Calculated properties

transition state for diffusion of B into the Si-terminated C49-TiSi2(021) surface, axes a < c < b, 1.2 B atoms/nm², between its most stable site on the surface and that up to 2.37 Å deep; rev-vdW-DF2 (remark: the real surface would probably be partly covered by its own adatoms; the saddle leads to a state with a displaced host atom); largest atomic displacement in the host lattice 1.02 Å; E_strain(host) 1.14 eV
gas-phase protonolysis Ti(N(CH3)2)4 + HI → Ti(N(CH3)2)3I + HN(CH3)2; ωB97X-D3(BJ); distance between the newly bonded Ti and I atoms in the first product 2.63 Å; first-product Mayer bond order for the newly created Ti–I bond 0.97; Hirshfeld charge of Ti in the first product 0.41 e; r_H–N (new bond in product 2) 1.01 Å; Mayer bond order of the new H-N bond in the second product 0.98
amorphous In-Ga-O with In:Ga = 1:1, O atom (bonded to 2 In and 1 Ga at 1.84 to 2.29 Å), defect-free, quenched sample 5; HSE06 on r2SCAN geometries (remark: such values missed their lab check; a learned potential made the glass); ¹⁷O QCC (C_Q) 5.16 MHz
bare RuAl(110), ordered monolayer of the phosphonic acid C4H11O3P (R-PO(OH)2 → RPO3* + H2, R = butyl); r2SCAN+rVV10 on rev-vdW-DF2 geometries (remark: this kind of calculation missed its lab check; r2SCAN+rVV10's magnetism here may be an artefact; at one density or more, the molecules pull a cation off the surface, and may etch it); more stable of the coverages 3.19 and 3.99 by energy per molecule 3.19 molecules/nm²
Ru(Me-amd)2(CO)2 adsorbed on Ru/Si-terminated CsCl-type RuSi(110), Me-amd: N,N'-dimethylacetamidinate; r2SCAN+rVV10//rev-vdW-DF2 (remark: the same calculation in rev-vdW-DF2 missed its lab check); surface binding energy of the adsorbate, Eb (negative if bound) -1.52 eV
Ru(acac)3 adsorbed on Ru(10-15) precovered with 5.9 Si per nm², 1.69 nm² cell, acac: acetylacetonate; optB88-vdW//rev-vdW-DF2 (remark: the same calculation in rev-vdW-DF2 missed its lab check on clean surfaces; the clean surface was searched harder than the layer; it binds differently on the clean surface); change in adsorption energy relative to the clean surface (positive = weaker binding) 3.63 eV
monoclinic ZrO2 (space group #14), defect pair of Si replacing Zr and N replacing O, in its lowest form at each charge; r²SCAN (remark: its two charges lie on unlike sites or axes; not checked against measurements); (−/2+) defect level above the top of the valence band 1.49 eV; dε(+2/-1)/dP, referenced to the VBM 9 meV/GPa; linear pressure coefficient of E_CBM − ε(+2/-1) -8 meV/GPa
(Sc, Mo) co-doped rutile TiO2 with 2 Sc and 1 Mo on Ti sites in 16 formula units, lowest arrangement found, stress-free, space group Fmm2, the ideal rutile cell's axes a ≤ b, single domain at 0 K and fixed strain; LDA (remark: the same calculation in r2SCAN+rVV10 missed its lab check; the rutile cell can't hold a distortion that may lower it; functionals give different space groups; the cell is polar, so this may be a frozen ferroelectric's response; undoped rutile TiO2 comes out much too soft); effective dielectric constant along the c axis over a ±1 MV/cm field range 237; ΔPc at 1 MV/cm 20.90 μC/cm²; stored energy density at 1 MV/cm along the c axis 8.10 J/cm³